DFT results

When F_i at the Σ5 (310)[001] STGB of CsCl-type NiAl (Γ = 1/0.78 atoms/nm²) is calculated with GGA-PBEsol (remark: not checked against measurements), the most negative segregation energy from an interstitial site in bulk NiAl (negative if segregation is favoured) is -2.17 eV.